HSE06 run on tetragonal TlSn2Cl5 (space group I4/mcm, no. 140) finished: calculated minimum direct band gap = 3.83 eV, calculated SOC-corrected band gap = 3.70 eV